DFT results

Calculations on In4AlSb5 (Imm2) (at 0.5 GPa) with PBEsol yield a lattice parameter a of 4.557 Å, a length of lattice vector b of 22.71 Å, a c-axis length of 6.403 Å, a theoretical density of 5.489 g/cm^3, an average nearest-neighbour interatomic distance of 2.751 Å and a minimum first-shell distance around In of 2.801 Å.

Calculations on SnMgO₂ (Imma) with r2SCAN+D3(BJ) yield a lattice parameter a of 5.461 Å, a length of lattice vector b of 5.524 Å, a c-axis length of 8.629 Å, a theoretical density of 4.466 g/cm^3, an average nearest-neighbour interatomic distance of 2.040 Å and a minimum first-shell distance around Mg of 1.989 Å.

With PBE, we obtain for GeSiS₄ (I4̄) (-1.5% uniaxial strain along [001]) a lattice parameter a of 5.760 Å, a c-axis length of 8.771 Å, a theoretical density of 2.613 g/cm^3, an average nearest-neighbour interatomic distance of 2.169 Å, a minimum first-shell distance around Si of 2.150 Å and a distance from Si to its farthest first-shell neighbor of 2.150 Å.

As measured, Ag2Se (P212121) at ambient pressure has a density of 8 g/cm³. With LDA, we obtain for Ag2Se (Pn-3m) (at 0.5 GPa) a lattice parameter a of 5.502 Å, a theoretical density of 5.877 g/cm^3, an average nearest-neighbour interatomic distance of 2.382 Å, a minimum first-shell distance around Ag of 2.382 Å, a distance from Ag to its farthest first-shell neighbor of 2.382 Å and a volumetric strain of -0.932 %.